## a free-standing (010) film of 6 cation layers cut from monoclinic (P21/c) HfO2, 1×2 cell, bare
PBEsol on r2SCAN+rVV10 geometries results
remark: not checked against measurements
surface energy (mean of both faces): 1.48 J/m²
energy relative to the bulk monoclinic (P21/c) phase: 405.1 meV per cation
magnitude of the difference between its faces' vacuum levels: 0.00 eV

## clean strained Si(001)-(2×1), ε∥ = −3.0%, reaction SiHCl3(g) → SiHCl2* + Cl* (dissociative adsorption; the two halves go to the two atoms of one dimer) at whichever two nearby dimer atoms give the lowest path (bare Si and bare Si), 2.22 nm² cell
transition-state theory on rev-vdW-DF2//r2SCAN+rVV10 results
remark: r2SCAN+rVV10 missed its lab check on barriers
log10 of the rate constant of crossing the barrier in s⁻¹ (from the adsorbed state, 800 °C): 10.8
log10 of the rate constant of crossing the barrier in s⁻¹ (from the adsorbed state, 1000 °C): 11.0